Task: estimate the transition-state theory on HSE06-D3(BJ)//r2SCAN+rVV10 result for the reaction Ru(tmm)(CO)3 → Ru(tmm)(CO)2* + CO (Ru(tmm)(CO)3 = tricarbonyl(trimethylenemethane)ruthenium) at a full inhibitor layer of (3-aminopropyl)triethoxysilane (bound by APTES + H* → SiC7H18NO2* + C2H6O; 1.4 per nm²), less one molecule per cell, on amorphous SiO2 with 4.1×10¹⁴ OH/cm² (at a gas pressure of 10 Pa, in a 1.45 nm² simulation cell) (remark: not checked against measurements; one patch of a glass that a learned potential made; the slab has a lower form; with estimated vibrations).
Answer: log10 of the site-normalized net reaction rate in s⁻¹ at 150 °C, with competing channels neglected -14.4, log10 of the site-normalized net reaction rate in s⁻¹ at 250 °C, with competing channels neglected -12.0 and log10 of the site-normalized net reaction rate in s⁻¹ at 350 °C, with competing channels neglected -10.3